{"compound": "ZB gallium monoarsenide", "system": "hydrogen–magnesium defect pair (H_i–Mg_Ga), charge 0, atom: Mg with 1 H at 1.93 Å and 3 As at 2.48 to 2.51 Å, part of the defect", "method": "PBEsol ΔSCF on r2SCAN geometries", "remark": "such values missed their lab check, which had only other elements; one k-point can split like atoms by about 0.3 eV; the frozen core may make Mg's shifts 10 to 20% too large", "Mg 2p BE shift referenced to the magnesium-on-gallium defect with charge -1 [eV]": 0.73}